Simulation summary

[GFN1-xTB (tight binding)] B₂NP (P4̄m2) (remark: without LO-TO splitting): highest zone-center phonon = 909 cm-1
[DFT-r2SCAN] Zr3AuZn2 (P4/mmm) (remark: without LO-TO splitting): highest zone-center phonon = 184 cm-1
[CHGNet 0.3.0 (machine-learned potential)] MgTa₂O₅ (Cmcm) (remark: doubtful: it relaxed to a cell whose proportions differ from the given one's by over 8%; without LO-TO splitting): highest zone-center phonon = 804 cm-1
[MACE-MPA-0 (machine-learned potential)] LiZnPO₄ (I4̄) (remark: without LO-TO splitting): highest zone-center phonon = 950 cm-1
[AM05] CdLa3O (Pm-3m) (remark: without LO-TO splitting): highest zone-center phonon = 355 cm-1
[MACE-MPA-0 (machine-learned potential)] InGaBAlP₄ (Pm), ε_[001] = -3.6%, uniaxial (remark: without LO-TO splitting): highest zone-center phonon = 521 cm-1
[DFT-HSE06] Sr₂Sc₃InO₈ (Cm) (remark: without LO-TO splitting): highest zone-center phonon = 664 cm-1
[DFT-PBEsol] FeRu₃Ga₁₂ (Amm2), +3.6% isotropic strain within the (001) plane (remark: without LO-TO splitting): highest zone-center phonon = 341 cm-1